Calculated properties

compound & system & method & remark & result \\
\hline
bare Cu(111) & reaction RuO4 → RuO3* + O* at a full inhibitor layer of ethanol (bound by EtOH → C2H5O* + ½ H2; 4.7 per nm²), 1.48 nm² cell, gas at 10 Pa & transition-state theory on r2SCAN+rVV10 & not checked against measurements; from a constrained structure, not a true saddle; the inhibitors move aside, over an unknown barrier; with estimated vibrations & k_B T² d ln k/dT for the reaction from the adsorbed state at 250 °C 0.24 eV; log10 of the pre-exponential factor for the reaction from the adsorbed state in s⁻¹ at 250 °C 13.2; log10[k(250 °C)/s⁻¹] for the adsorbed precursor state reacting 10.8; log10 of the backward rate constant (s⁻¹) at 250 °C 12.4; base-10 logarithm of the per-site forward rate in s⁻¹ at 250 °C, assuming no reverse reaction 4.3 \\
clean TiN(100) surface & reaction Ru(tmm)(CO)3 → Ru(tmm)(CO)2* + CO* (Ru(tmm)(CO)3 = tricarbonyl(trimethylenemethane)ruthenium) at a full inhibitor layer of N,N-dimethylaniline (bound by PhNMe2 → C8H10N* + ½ H2; 2.2 per nm²), less one molecule per cell,, 1.78 nm² cell, gas at 10 Pa & transition-state theory on rev-vdW-DF2//r2SCAN+rVV10 & not checked against measurements; its electronic state is in doubt; with estimated vibrations & k_B T² d ln k/dT for the reaction from the adsorbed state at 250 °C 0.49 eV; log10[k(250 °C)/s⁻¹] for the adsorbed precursor state reacting 8.3; log10 of the backward rate constant (s⁻¹) at 250 °C 9.9; base-10 logarithm of the per-site forward rate in s⁻¹ at 250 °C, assuming no reverse reaction 1.0 \\